When ordered CdGeAs0.5P1.5 (C2) (uniaxially strained by +2% along [100]) is calculated with r²SCAN+rVV10, the volume per atom is 23 Å³/atom.
When FrKBrCl (P2/m) is calculated with PBEsol, the bulk modulus K is 14 GPa.
When In3PAs2 (I-4m2) is calculated with r2SCAN, the wavenumber of the lowest-lying optical phonon at the Brillouin zone centre (negative if imaginary) is 52.94 cm⁻¹, the average κL at 300 K is 31.45 W m⁻¹ K⁻¹, the κ_lat ⊥ c at 300 K is 33.15 W m⁻¹ K⁻¹, the lattice thermal conductivity parallel to c (300 K) is 28.05 W m⁻¹ K⁻¹ and the Tr(κL)/3 at 300 K with zero isotopic mass variance is 31.52 W m⁻¹ K⁻¹.
We ran PET-OMat-S (machine-learned potential) on WPd3 (P63/mmc) and found that its bulk modulus K is 223 GPa.